With transition-state theory on r2SCAN+rVV10, we obtain for the reaction O-H* + Hf(NMe2)4 → O-Hf(NMe2)3* + HNMe2 (Hf(NMe2)4 = tetrakis(dimethylamido)hafnium) at a full inhibitor layer of 3-hexyne (bound by hexyne + H* → C6H11*; 3.1 per nm²) on TiN(111) surface with a full O monolayer at bulk-continuation N sites, one in three O present as O-H (lateral cell area 1.62 nm², under 10 Pa of gas) (remark: not checked against measurements; from a constrained structure, not a true saddle; the final products' energy is unknown; with estimated vibrations) a log10 of the net rate per site in s⁻¹ at 150 °C, for this reaction in the absence of competing ones of -63.8, a log10 of the net rate per site in s⁻¹ at 250 °C, for this reaction in the absence of competing ones of -52.7 and a log10 of the net rate per site in s⁻¹ at 350 °C, for this reaction in the absence of competing ones of -45.1.

Calculations on the reaction O-H* + MoO2Cl2 → O-MoO2Cl* + HCl at a full inhibitor layer of (dimethylamino)dimethyl(octyl)silane (bound by SiMe2(nOct)(NMe2) + H* → SiC10H23* + C2H7N; 2.8 per nm²), less one molecule per cell, on a-SiO$_2$ with a surface OH coverage of 4.1 per nm² (lateral cell area 1.45 nm², under 10 Pa of gas) with transition-state theory on optB88-vdW//r2SCAN+rVV10 (remark: not checked against measurements; one patch of a glass that a learned potential made; the reference layer relaxed to a lower form; the slab has a lower form; with estimated vibrations) yield a log10 of the net rate per site in s⁻¹ at 250 °C, for this reaction in the absence of competing ones of -3.2, a log10 of the net rate per site in s⁻¹ at 400 °C, for this reaction in the absence of competing ones of -2.8 and a log10 of the net rate per site in s⁻¹ at 550 °C, for this reaction in the absence of competing ones of -2.5.

With transition-state theory on r2SCAN+rVV10, we obtain for the reaction O-H* + Hf(NMe2)4 → O-Hf(NMe2)3* + HNMe2 (Hf(NMe2)4 = tetrakis(dimethylamido)hafnium) at a full inhibitor layer of benzotriazole (bound by benzotriazole + OH* → C6H4N3* + H2O; 4.2 per nm²), less one molecule per cell, on a-HfO$_2$ with a surface OH coverage of 6.7 per nm² (lateral cell area 1.19 nm², under 10 Pa of gas) (remark: not checked against measurements; a lower path may exist; a surface atom is drawn up, over an unknown barrier; an unconfirmed saddle; one patch of a glass that a learned potential made; with estimated vibrations) a log10 of the net rate per site in s⁻¹ at 150 °C, for this reaction in the absence of competing ones of -24.9, a log10 of the net rate per site in s⁻¹ at 250 °C, for this reaction in the absence of competing ones of -21.2 and a log10 of the net rate per site in s⁻¹ at 350 °C, for this reaction in the absence of competing ones of -18.6.

With transition-state theory on r2SCAN+rVV10, we obtain for the reaction Si-H* + Ru(dmbd)(CO)3 → Si-Ru(CO)3(dmbd·H)* (Ru(dmbd)(CO)3 = tricarbonyl(2,3-dimethylbutadiene)ruthenium) on Si0.5Ge0.5(100)-(2×1), with one H on each dimer atom (1.22 nm² cell, gas at 10 Pa) (remark: this method missed its lab check on sticking probabilities; one random arrangement of the alloy; the product can fall back, so it assumes a further step that takes 1 s; the saddle may be that of another motion; with estimated vibrations) a log10 of the net rate per site in s⁻¹ at 150 °C, for this reaction in the absence of competing ones of -12.3, a log10 of the net rate per site in s⁻¹ at 250 °C, for this reaction in the absence of competing ones of -11.8, a log10 of the net rate per site in s⁻¹ at 350 °C, for this reaction in the absence of competing ones of -12.1 and a log10 of the net rate per site in s⁻¹ at 450 °C, for this reaction in the absence of competing ones of -12.3.

With transition-state theory on rev-vdW-DF2//r2SCAN+rVV10, we obtain for the reaction O-H* + InCp → O-In* + CpH (InCp = (cyclopentadienyl)indium) at a full inhibitor layer of aniline (bound by aniline + OH* → C6H6N* + H2O; 4.5 per nm²), less one molecule per cell, on amorphous Al2O3 with 7.2 OH per nm² (1.11 nm² cell, gas at 10 Pa) (remark: not checked against measurements; one patch of a glass that a learned potential made; the slab has a lower form; with estimated vibrations) a log10 of the net rate per site in s⁻¹ at 150 °C, for this reaction in the absence of competing ones of -6.5, a log10 of the net rate per site in s⁻¹ at 250 °C, for this reaction in the absence of competing ones of -5.2 and a log10 of the net rate per site in s⁻¹ at 350 °C, for this reaction in the absence of competing ones of -4.3.

With transition-state theory on optB88-vdW//r2SCAN+rVV10, we obtain for the reaction [C4H9S]* + Mo(NtBu)2(NMe2)2 → NMe2* + [C4H9S]Mo(NtBu)2(NMe2) (Mo(NtBu)2(NMe2)2 = bis(tert-butylimido)bis(dimethylamido)molybdenum) at a full inhibitor layer of butanethiol (bound by BuSH → C4H9S* + ½ H2; 6.1 per nm²) on clean W(110) (lateral cell area 1.48 nm², under 10 Pa of gas) (remark: not checked against measurements; an inhibitor lifts off the surface, over an unknown barrier; from a constrained structure, not a true saddle; the final products' energy is unknown; with estimated vibrations) a log10 of the net rate per site in s⁻¹ at 150 °C, for this reaction in the absence of competing ones of -97.0, a log10 of the net rate per site in s⁻¹ at 250 °C, for this reaction in the absence of competing ones of -79.7 and a log10 of the net rate per site in s⁻¹ at 350 °C, for this reaction in the absence of competing ones of -67.9.

Calculations on the reaction [C6H15O3Si]* + HfCp2Me2 → Me* + [C6H15O3Si]Hf(C5H5)2Me* (HfCp2Me2 = bis(cyclopentadienyl)dimethylhafnium) at a full inhibitor layer of trimethoxy(propyl)silane (bound by Si(nPr)(OMe)3 → SiC6H15O3* + ½ H2; 1.9 per nm²) on clean Ru(0001) (lateral cell area 1.57 nm², under 10 Pa of gas) with transition-state theory on rev-vdW-DF2//r2SCAN+rVV10 (remark: not checked against measurements; an unconfirmed saddle; the product can fall back, so it assumes a further step that takes 1 s; with estimated vibrations) yield a log10 of the net rate per site in s⁻¹ at 150 °C, for this reaction in the absence of competing ones of -12.2, a log10 of the net rate per site in s⁻¹ at 250 °C, for this reaction in the absence of competing ones of -12.5 and a log10 of the net rate per site in s⁻¹ at 350 °C, for this reaction in the absence of competing ones of -12.8.

With transition-state theory on optB88-vdW//r2SCAN+rVV10, we obtain for the reaction [C4H11O3Si]* + HfCp(NMe2)3 → NMe2* + [C4H11O3Si]Hf(C5H5)(NMe2)2* (HfCp(NMe2)3 = (cyclopentadienyl)tris(dimethylamido)hafnium) at a full inhibitor layer of butyltrihydroxysilane (bound by Si(nBu)(OH)3 → SiC4H11O3* + ½ H2; 5.4 per nm²) on clean Cu(111) (lateral cell area 1.48 nm², under 10 Pa of gas) (remark: not checked against measurements; a surface atom is drawn up, over an unknown barrier; an inhibitor lifts off the surface, over an unknown barrier; from a constrained structure, not a true saddle; the final products' energy is unknown; the reference layer relaxed to a lower form; with estimated vibrations) a log10 of the net rate per site in s⁻¹ at 150 °C, for this reaction in the absence of competing ones of -39.6, a log10 of the net rate per site in s⁻¹ at 250 °C, for this reaction in the absence of competing ones of -32.5 and a log10 of the net rate per site in s⁻¹ at 350 °C, for this reaction in the absence of competing ones of -27.7.